DFT results

According to r2SCAN-L, Al5P3As2 in R3m (-1.2% biaxial strain in the (0001) plane) has a volume of 20.9 Å³/atom. According to hybrid DFT (HSE06), L12 PtPd₃ ((001) in-plane biaxial strain of -3%, no out-of-plane cell relaxation) (remark: doubtful) has a mean Fermi velocity of 3.279 10⁵ m/s. According to DFT (PBEsol), In₃Al₂P₄N in Imm2, orthorhombic (remark: doubtful) has a static permittivity of 14.3. At the vdW-DF level, AlBiCl₆ in P312, trigonal (remark: without LO-TO splitting) shows a top optical phonon of 331 cm-1. According to r2SCAN+rVV10, W₆RuCo in Pm3̄, cubic has a density of states within about 0.2 eV of the Fermi level of 1.035 states/eV per atom. According to DFT (r2SCAN), Ag₂Sc₂S₃Se in C2, monoclinic (ε_biax = -1% in the (001) plane) has an energy relative to the unstrained cell of 0.688 meV/atom and a mean in-plane stress, positive in tension of -0.433 GPa. According to r2SCAN+D4, antiperovskite La₃InO in Pm3̄m, cubic (+1.5% uniaxial strain parallel to [110]) has a volume of 26.3 Å³/atom. At the hybrid DFT (HSE06) level, Ta₃Rh in Fm3̄m, cubic (remark: without LO-TO splitting) shows a top optical phonon of 198 cm-1. According to hybrid DFT (HSE06), CsCuSe in Cmcm (-1.2% uniaxial strain along [100]) has a volume of 37.5 Å³/atom. At the r2SCAN+D3(BJ)-ATM level, SrPdO₃ in C2/m, monoclinic (constrained to the BaPdO₃ lattice) shows a lowest optical phonon at the zone centre (negative if imaginary) of -89.54 cm⁻¹, a mean electronic relative permittivity of 5.172 and a long-wavelength refractive index (mean over directions) of 2.274. At the PBEsol+D3(BJ) level, CsLi₂Sb in R3̄m, rhombohedral shows a mean electron mass of 0.22 m_e. According to WC, MgGaBi in F4̄3m, cubic (remark: doubtful: the gap is so narrow that the bands may be inverted) has a mean electron mass of 0.14 m_e.